First-principles data

When the B(Al)–B(Al) complex in wurtzite AlN (charge +1, spin 1/2, about C1 symmetry, nucleus: Al with 4 N at 1.88 to 1.93 Å, 4.29 Å from the atom with the most spin) is calculated with hybrid DFT (HSE06) (remark: the isotropic part lacks core polarization), the principal ²⁷Al hyperfine coupling of smallest magnitude is 13.0 MHz, the principal ²⁷Al hyperfine coupling of second-largest magnitude is 13.0 MHz and the aluminum-27 A-tensor principal value with the largest magnitude is 21.2 MHz.

When vanadium (V, which isn't a vacancy) on Al's site in alpha-Al2O3 [R-3c] (charge 0, spin 1, about C3 symmetry, nucleus: Al with 6 O at 1.85 to 1.97 Å, 2.81 Å from the atom with the most spin, mean of 3 alike) is calculated with hybrid DFT (HSE06) (remark: the isotropic part lacks core polarization), the principal ²⁷Al hyperfine coupling of smallest magnitude is 1.75 MHz, the principal ²⁷Al hyperfine coupling of second-largest magnitude is 1.78 MHz and the aluminum-27 A-tensor principal value with the largest magnitude is 4.35 MHz.